First-principles data

Q: What does Boltzmann equation in the hybrid HSE06 give for Al2Ca3O6 [I4/mmm, No. 139]?
A: The relative coherence contribution to the lattice thermal conductivity at 300 K (BTE, HSE06) is 12.08 %, the max/min LTC anisotropy at 300 K (DFT-HSE06 + BTE) is 1.84, the HSE06 lattice thermal conductivity along the least conductive direction at 300 K is 4.37 W/(m K), the average phonon broadening relative to mode frequency at 300 K from the BTE with the HSE06 hybrid functional is 2.90 % and the average lattice thermal conductivity at 300 K from the Boltzmann transport equation (HSE06) is 6.82 W/(m K).

Q: What does r2SCAN+rVV10 give for CuAsTe(0 1 1) surface [Pnma, No. 62]?
A: The work function is 5.0 eV.